Calculated properties

DFT (PBEsol) predicts that CuAlTiSe₄ (I4̄) (remark: without LO-TO splitting) has a highest Γ-point phonon frequency of 345 cm-1.

r2SCAN meta-GGA predicts that NaAgCo₂O₃ (C2/c) has a maximum site-projected spin moment of 2.500 Bohr magnetons.

r2SCAN meta-GGA predicts that Fe₂NiPd (P4/nmm) has a theoretical Eg of 0.00 eV.

r2SCAN-L gives normal spinel magnesium aluminium oxide (ε_[111] = -1.5%, uniaxial) a theoretical lowest direct bandgap of 5.822 eV.

HISS gives CuGa₂PSe₂ (I4̄m2) a theoretical Eg of 1.75 eV.

SevenNet-0 (machine-learned potential) predicts that MoAg₂ (Immm) has a lowest q = 0 optical phonon frequency ν_opt (minus sign if imaginary) of 74.80 cm-1.

MS-B86bl gives Co₂PdNi₆ (C2/m) a density of states within about 0.2 eV of the Fermi energy of 0.897 states/eV per atom, a spin polarization near the Fermi level of -68.43 % and a maximum site-projected spin moment of 1.866 Bohr magnetons.

HSE06 hybrid DFT gives Al2PAs (R3m) (-1.6% biaxial strain in the (10-10) plane) a volume per atom of 21.2 Å³ per atom.